Computed values

the reaction Al(N(CH3)2)2(Me-amd)* → Al(N(CH3)2)(Me-amd)* + N(CH3)2* on Al-terminated θ-CuAl2(001), Me-amd: N,N'-dimethylacetamidinate; harmonic transition-state theory on rev-vdW-DF2 (remark: this method missed its lab check on barriers); base-10 logarithm of the forward reaction rate constant in s⁻¹ at 200 °C: 2.1; base-10 logarithm of the forward reaction rate constant in s⁻¹ at 300 °C: 4.2; base-10 logarithm of the forward reaction rate constant in s⁻¹ at 400 °C: 5.7; log10(k_rev/s⁻¹) at 300 °C, per site at unit coverages: 4.0; log10 of the reaction probability per incident gas molecule at 300 °C: 0.0
the gas-phase reaction RuHBr2 → RuBr + HBr; CCSD(T)//PBE0-D3(BJ) (remark: not checked against measurements; spin-orbit coupling is treated only roughly; the program warned about an electronic state); ΔrH(298 K): 221.6 kJ mol⁻¹
surface reaction CH₂NH_ads → CHNH_ads + H_ads on NiSi(010) terminated by both Ni and Si atoms (axis convention b < a < c); r2SCAN+rVV10//rev-vdW-DF2 (remark: the same calculation in rev-vdW-DF2 missed its lab check); energy barrier for the surface reaction from the adsorbed initial state: 1.09 eV; E_TS − E(gas-phase reactant): -1.78 eV
gaseous [(Cu(iPr-amd))2]⁺, doublet, cation of: (N,N'-diisopropylacetamidinato)copper dimer; ωB97X-D3(BJ); zero-point energy: 13.493 eV